DFT results

Crystal  Symmetry  Case  Functional  Remark  Result
(100) TiIr₂ surface  Cmmm  7.7 Å thick film  PBEsol  -  work function 4.83 eV
In2Al4N5As  P3m1  neutral Al vacancy (site 2 of 4), 48-atom cell, from the pure elements  BEEF-vdW  doubtful: it includes the strain energy of another functional's geometry  defect formation energy 0.02 eV